Ni on Al's site in Al7BN8 in Cm (an ordered alloy, on the 4b site with 4 N neighbours at a mean 1.90 Å) was studied in DFT-r2SCAN (remark: this charge state isn't settled), where its distance from the Ni atom to its nearest neighbour, N (charge +2) equals 1.86 Å and its displacement of the Ni atom from the lattice site (charge +2) equals 0.22 Å.